Computed values

Compound  Symmetry  System  Method  Remark  Result
CoNi12Au3  P4/mmm  -  HSE06 hybrid DFT  doubtful: the cell isn't fully relaxed  electronic density of states near the Fermi level (within about 0.4 eV) 0.312 states/eV per atom; near-EF spin polarization -41.39 %; maximum local spin moment 2.133 μ_B
rhombohedral Ru2Co3Si10  R-3m, no. 166  external pressure of 5 GPa  DFT (PBEsol)  -  electronic density of states near the Fermi level (within about 0.4 eV) 0.381 states/eV per atom
orthorhombic Zr2CrMnCo2  Cmcm, no. 63  +3% biaxial (100) strain at constant perpendicular cell length  HSE06 hybrid DFT  doubtful: it relaxed to a cell whose proportions differ from the given one's by over 8%  electronic density of states near the Fermi level (within about 0.4 eV) 0.568 states/eV per atom; near-EF spin polarization -13.80 %; maximum local spin moment 4.019 μ_B; E(ε) − E(0) 11.74 meV atom⁻¹; average of the two in-plane principal stresses (tension taken as positive) 4.111 GPa
monoclinic Mg5ZrTa3  C2/m, no. 12  C2/m atomic arrangement with 43% mixed pairs  HSE06 hybrid DFT  -  electronic density of states near the Fermi level (within about 0.4 eV) 0.404 states/eV per atom
monoclinic Ti2Ta2Se7Te  Pm, no. 6  -3% biaxial strain parallel to (001)  DFT-LDA  -  electronic density of states near the Fermi level (within about 0.4 eV) 0.460 states/eV per atom
tetragonal LiNbIrAl  P42/mmc, no. 131  -  HSE06 hybrid DFT  -  electronic density of states near the Fermi level (within about 0.4 eV) 0.168 states/eV per atom
monoclinic TiHf2NbO8  Cm, no. 8  -2.4% uniaxial strain parallel to [001]  DFT (PBEsol)  doubtful: the average over energy may be far from the value at the Fermi level itself, and can even change the other way  electronic density of states near the Fermi level (within about 0.4 eV) 0.548 states/eV per atom
trigonal CuPdAu7  P-31m, no. 162  -  DFT-LDA  -  electronic density of states near the Fermi level (within about 0.4 eV) 0.348 states/eV per atom
orthorhombic TiAg6Al5  Cmmm, no. 65  +0.5% biaxial strain parallel to (001)  SOGGA  -  electronic density of states near the Fermi level (within about 0.4 eV) 0.458 states/eV per atom
hexagonal TaMo3Se8  P-6m2, no. 187  -1.6% biaxial strain parallel to (0001)  GFN1-xTB (tight binding)  doubtful: it relaxed to a cell whose proportions differ from the given one's by over 8%  electronic density of states near the Fermi level (within about 0.4 eV) 0.344 states/eV per atom; E(ε) − E(0) 5.053 meV atom⁻¹; average of the two in-plane principal stresses (tension taken as positive) -2.685 GPa
cubic CrGa  Pm-3m, no. 221  +1.6% uniaxial strain parallel to [111]  AM05  -  electronic density of states near the Fermi level (within about 0.4 eV) 0.935 states/eV per atom; maximum local spin moment 2.858 μ_B
tetragonal Ce2PdIn8  P4/mmm, no. 123  +3% uniaxial strain parallel to [100]  r2SCAN meta-GGA  -  electronic density of states near the Fermi level (within about 0.4 eV) 0.636 states/eV per atom; near-EF spin polarization 33.87 %; maximum local spin moment 0.913 μ_B
tetragonal URh2Sn2  I4/mmm, no. 139  -  PBEsol+SOC  not the ground state  electronic density of states near the Fermi level (within about 0.4 eV) 1.545 states/eV per atom; maximum local spin moment 2.042 μ_B; magnitude of the largest atomic orbital magnetic moment 3.528 μ_B
TiCoNiAl  F-43m  -  optB86b-vdW  -  electronic density of states near the Fermi level (within about 0.4 eV) 0.844 states/eV per atom; near-EF spin polarization -3.58 %
orthorhombic Al8N2P4SbAs  Fmm2, no. 42  +4.5% uniaxial strain parallel to [001]  DFT (PBEsol)  -  electronic density of states near the Fermi level (within about 0.4 eV) 0.100 states/eV per atom; E(ε) − E(0) 7.413 meV atom⁻¹; uniaxial stress σ (positive in tension) 2.935 GPa
orthorhombic Ni3Pd3AgBi  Amm2, no. 38  spin-restricted  SCAN+rVV10  -  electronic density of states near the Fermi level (within about 0.4 eV) 1.115 states/eV per atom
hexagonal In3Y3RhCuZn  P-62c, no. 190  -  r2SCAN meta-GGA  -  electronic density of states near the Fermi level (within about 0.4 eV) 0.548 states/eV per atom
monoclinic CaMgAg3AuIn2  Cm, no. 8  -  DFT (PBEsol)  -  electronic density of states near the Fermi level (within about 0.4 eV) 0.323 states/eV per atom
UIrGe2  Immm  -  DFT-LDA  -  electronic density of states near the Fermi level (within about 0.4 eV) 1.714 states/eV per atom; near-EF spin polarization 66.71 %; maximum local spin moment 1.796 μ_B
orthorhombic Hf4Fe4Cu2Rh2AlIn3  Fmm2, no. 42  +1% biaxial (001) strain at constant perpendicular cell length  DFT (PBEsol)  -  electronic density of states near the Fermi level (within about 0.4 eV) 0.673 states/eV per atom; near-EF spin polarization 3.61 %; E(ε) − E(0) 3.356 meV atom⁻¹; average of the two in-plane principal stresses (tension taken as positive) 2.879 GPa
Sr2Ir2Al7Cd  P2/m  -  HSE06 hybrid DFT  -  electronic density of states near the Fermi level (within about 0.4 eV) 0.301 states/eV per atom
tetragonal HfTiGa4Al6  I-42m, no. 121  -  r2SCAN+D3(BJ)-ATM  -  electronic density of states near the Fermi level (within about 0.4 eV) 0.382 states/eV per atom
orthorhombic AsSe (arsenic monoselenide)  Cmc21, no. 36  external pressure of 4.5 GPa  r2SCAN+D3(BJ)  -  electronic density of states near the Fermi level (within about 0.4 eV) 0.327 states/eV per atom
Sc6CoZn5  Immm  -  DFT-LDA  -  electronic density of states near the Fermi level (within about 0.4 eV) 0.743 states/eV per atom